Calculated properties

compound & space group & system & theory & remark & integrated p spin density inside the atomic PAW sphere [electrons] \\
\hline
sapphire (Al$_2$O$_3$) & - & Pt interstitial, charge -1, spin 1/2, about C1 symmetry, nucleus: O with 3 Al at 1.78 to 1.89 Å and 1 Pt at 2.24 Å, 2.24 Å from the atom with the most spin & HSE & this charge is never the stable one & 0.085 \\
HfZrO$_4$ & #7 & Co atom occupying a Hf lattice site, polar orthorhombic phase, Hf and Zr in alternate (001) planes, charge 0, spin 5/2, about C1 symmetry, nucleus: O with 1 Hf at 2.02 Å, 1 Co at 2.09 Å and 1 Zr at 2.12 Å, 2.09 Å from the atom with the most spin & HSE & a lower, rearranged state exists & 0.116 \\